DFT results

compound  symmetry  method  result
Ba<sub>6</sub>N<sub>3</sub>HBr<sub>2</sub>  P-3m1  r²SCAN+rVV10  volume 27 Å^3/atom
NaPaO3  R-3  r2SCAN  highest zone-centre vibrational wavenumber excluding the longitudinal-optical (LO) shift 668 cm⁻¹; position of the strongest Raman peak between 120 and 400 cm⁻¹ 309 cm⁻¹; Raman scattering efficiency of the strongest peak in the 120–400 cm⁻¹ range 194.2 10⁻⁹ per cm and steradian; total Raman efficiency S<sub>tot</sub> in the 120–400 cm⁻¹ window without LO lines 247.2 10⁻⁹ per cm and steradian; area of the dominant Raman band in the 120–400 cm⁻¹ window normalised to the whole-spectrum area 46 %